GGA-PBE predicts that monoclinic ordered PtGe0.125Si0.875 [Cm, no. 8] (biaxially strained by -0.5% in the (010) plane) has a density of states N(E) averaged over approximately E_F ± 0.4 eV of 0.261 states/eV per atom, a ΔE vs. the undeformed cell of 0.616 meV/atom and a mean in-plane stress (negative in compression) of -1.211 GPa.